Computed values

When a Ga atom (bonded to 5 O; 3.27 Å from the defect) at an O vacancy holding two H (charge 0; as two H on metals; the missing O was bonded to 2 In and 2 Ga; nearest metals Ga at 2.2 Å, Ga at 2.2 Å, In at 2.3 Å, In at 2.8 Å and In at 3.4 Å) in indium gallium oxide (amorphous, 1 In per 1 Ga) is calculated with r2SCAN (remark: not checked against measurements; a learned potential made the glass; with the core hole its sign may differ), the ΔEB(Ga 1s, initial state) with respect to the pristine-film Ga average is 0.32 eV and the defect-induced initial-state shift in the Ga 1s binding energy of the same atom is 0.07 eV.
We ran r2SCAN on a Ga atom (bonded to 5 O; to 4 O without the defect; 3.79 Å from the defect) at an O vacancy (charge 0; the missing O was bonded to 1 Ga and 3 Zn; nearest metals Zn at 1.6 Å, Ga at 1.6 Å, Zn at 2.4 Å, Zn at 2.4 Å and Ga at 3.2 Å) in gallium zinc oxide (amorphous, 1 Ga per 5 Zn) (remark: not checked against measurements; a learned potential made the glass; with the core hole its sign may differ) and found that its ΔEB(Ga 1s, initial state) with respect to the pristine-film Ga average is 0.10 eV and its defect-induced initial-state shift in the Ga 1s binding energy of the same atom is 0.01 eV.
We ran r2SCAN on a Ga atom (neighbours O at 1.87, 1.89, 1.92, 1.94 and 2.02 Å; nearest metal Ga at 3.05 Å; 2.59 Å from the defect) at interstitial H (charge +1; as a hydroxyl; nearest metals Ga at 2.4 Å, Ga at 2.6 Å, Ga at 2.6 Å, In at 2.6 Å and In at 2.9 Å) in amorphous In-Ga-Zn oxide (In:Ga:Zn = 3:2:1) (remark: not checked against measurements; a learned potential made the glass; without the cell's charged background, about 0.2 eV higher per unit of positive charge; with the core hole its sign may differ) and found that its ΔEB(Ga 1s, initial state) with respect to the pristine-film Ga average is 0.30 eV and its defect-induced initial-state shift in the Ga 1s binding energy of the same atom is 0.34 eV.
We ran r2SCAN on a Ga atom (neighbours O at 1.89, 1.90, 1.94, 1.98 and 2.08 Å; nearest metal Zn at 3.20 Å; 2.57 Å from the defect) at interstitial H (charge +1; as a hydroxyl; nearest metals Zn at 2.3 Å, Ga at 2.4 Å, Zn at 2.5 Å, Ga at 2.6 Å and Zn at 3.1 Å) in a-InGaZnO (In:Ga:Zn = 1:1:4) (remark: not checked against measurements; a learned potential made the glass; includes a lasting rearrangement of the glass; without the cell's charged background, about 0.2 eV higher per unit of positive charge; with the core hole its sign may differ) and found that its ΔEB(Ga 1s, initial state) with respect to the pristine-film Ga average is 0.51 eV and its defect-induced initial-state shift in the Ga 1s binding energy of the same atom is 0.25 eV.
We ran r2SCAN on a Ga atom (neighbours O at 1.81, 1.82 and 1.83 Å; H at 1.68 Å; nearest metal Ga at 2.96 Å; 1.68 Å from the defect) at an O vacancy holding one H (charge +1; as H on metal; the missing O was bonded to 3 Ga; nearest metals Ga at 1.9 Å, Ga at 1.9 Å, Ga at 2.2 Å, Ga at 3.2 Å and Ga at 3.4 Å) in amorphous Ga2O3 (remark: not checked against measurements; a learned potential made the glass; without the cell's charged background, about 0.2 eV higher per unit of positive charge; with the core hole its sign may differ) and found that its ΔEB(Ga 1s, initial state) with respect to the pristine-film Ga average is 0.34 eV and its defect-induced initial-state shift in the Ga 1s binding energy of the same atom is 0.65 eV.
When a Ga atom (bonded to 4 O; to 5 O without the defect; 3.35 Å from the defect) at interstitial H (charge -1; as H on metal; nearest metals Zn at 1.7 Å, Zn at 1.7 Å, Ga at 2.9 Å, Zn at 3.1 Å and Ga at 3.4 Å) in a-InGaZnO (In:Ga:Zn = 1:3:6) is calculated with r2SCAN (remark: not checked against measurements; a learned potential made the glass; usually not the lowest form at this charge; without the cell's charged background, about 0.2 eV higher per unit of positive charge; with the core hole its sign may differ), the ΔEB(Ga 1s, initial state) with respect to the pristine-film Ga average is -0.35 eV and the defect-induced initial-state shift in the Ga 1s binding energy of the same atom is 0.10 eV.
When a Ga atom (bonded to 4 O; to 5 O without the defect; 3.70 Å from the defect) at an O vacancy holding one H (charge -1; as H on metal; the missing O was bonded to 3 Ga; nearest metals Ga at 1.5 Å, Ga at 2.1 Å, Ga at 2.4 Å, Ga at 3.7 Å and Ga at 3.8 Å) in a-InGaZnO (In:Ga:Zn = 1:4:1) is calculated with r2SCAN (remark: not checked against measurements; a learned potential made the glass; metals trap two of the electrons, and in HSE06 such forms are almost never as stable as charge +1; without the cell's charged background, about 0.2 eV higher per unit of positive charge; with the core hole its sign may differ), the ΔEB(Ga 1s, initial state) with respect to the pristine-film Ga average is 0.07 eV and the defect-induced initial-state shift in the Ga 1s binding energy of the same atom is 0.17 eV.
We ran r2SCAN on a Ga atom (bonded to 4 O; 2.39 Å from the defect) at interstitial H (charge -1; as H on metal; nearest metals Ga at 1.5 Å, Ga at 2.4 Å, Ga at 2.6 Å, Ga at 3.0 Å and Ga at 3.1 Å) in gallium zinc oxide (amorphous, 5 Ga per 1 Zn) (remark: not checked against measurements; a learned potential made the glass; usually not the lowest form at this charge; without the cell's charged background, about 0.2 eV higher per unit of positive charge; with the core hole its sign may differ) and found that its ΔEB(Ga 1s, initial state) with respect to the pristine-film Ga average is -0.21 eV and its defect-induced initial-state shift in the Ga 1s binding energy of the same atom is -0.24 eV.
We ran r2SCAN on a Ga atom (bonded to 4 O; 3.56 Å from the defect) at an O vacancy holding two H (charge +2; as one H on metal and a hydroxyl; the missing O was bonded to 2 Ga and 1 Zn; nearest metals Ga at 1.9 Å, Ga at 1.9 Å, Ga at 3.5 Å, Zn at 3.8 Å and Ga at 3.8 Å) in gallium zinc oxide (amorphous, 1 Ga per 1 Zn) (remark: not checked against measurements; a learned potential made the glass; includes a lasting rearrangement of the glass; without the cell's charged background, about 0.2 eV higher per unit of positive charge; with the core hole its sign may differ) and found that its ΔEB(Ga 1s, initial state) with respect to the pristine-film Ga average is 0.20 eV and its defect-induced initial-state shift in the Ga 1s binding energy of the same atom is 0.08 eV.
We ran r2SCAN on a Ga atom (bonded to 4 O; 3.42 Å from the defect) at an O vacancy with one H 2.1 Å away (charge -1; as H on metal; the missing O was bonded to 1 Ga and 3 Zn; the metals nearest to the vacant site are Ga at 1.7 Å, Zn at 1.8 Å, Zn at 2.0 Å, Zn at 2.6 Å and Zn at 2.7 Å) in amorphous InGaZnO4 (cooled at 270 K/ps) (remark: not checked against measurements; a learned potential made the glass; it may ionize in a larger cell; metals trap two of the electrons, and in HSE06 such forms are almost never as stable as charge +1; includes a lasting rearrangement of the glass; without the cell's charged background, about 0.2 eV higher per unit of positive charge; with the core hole its sign may differ) and found that its ΔEB(Ga 1s, initial state) with respect to the pristine-film Ga average is 0.19 eV and its defect-induced initial-state shift in the Ga 1s binding energy of the same atom is 0.12 eV.
We ran r2SCAN on a Ga atom (bonded to 4 O; 3.25 Å from the defect) at an O vacancy holding one H (charge +1; as H on metal; the missing O was bonded to 2 In and 2 Zn; nearest metals Zn at 1.7 Å, In at 2.2 Å, In at 2.5 Å, Zn at 2.7 Å and Ga at 3.2 Å) in a-InGaZnO (In:Ga:Zn = 1:1:2) (remark: not checked against measurements; a learned potential made the glass; without the cell's charged background, about 0.2 eV higher per unit of positive charge; with the core hole its sign may differ) and found that its ΔEB(Ga 1s, initial state) with respect to the pristine-film Ga average is 0.12 eV and its defect-induced initial-state shift in the Ga 1s binding energy of the same atom is 0.20 eV.
We ran r2SCAN on a Ga atom (bonded to 4 O and 1 H; to 4 O without the defect; 1.81 Å from the defect) at interstitial H (charge -1; as H on metal; nearest metals In at 1.7 Å, Ga at 1.8 Å, Ga at 2.5 Å, Zn at 3.1 Å and Ga at 3.4 Å) in a-InGaZnO (In:Ga:Zn = 1:2:1) (remark: not checked against measurements; a learned potential made the glass; usually not the lowest form at this charge; includes a lasting rearrangement of the glass; without the cell's charged background, about 0.2 eV higher per unit of positive charge; with the core hole its sign may differ) and found that its ΔEB(Ga 1s, initial state) with respect to the pristine-film Ga average is 0.40 eV and its defect-induced initial-state shift in the Ga 1s binding energy of the same atom is 0.19 eV.